{"formula": "reaction Ru(chd)(CO)* → Ru(CO)* + chd* on Ru(0001)", "case": "chd: 1,3-cyclohexadiene", "xc": "optB88-vdW//rev-vdW-DF2", "remark": "the same calculation in rev-vdW-DF2 missed its lab check; close to its periodic image, so may depend on the cell's size; DFT didn't follow the whole path", "transition-state energy relative to the adsorbed reactant [eV]": 0.76}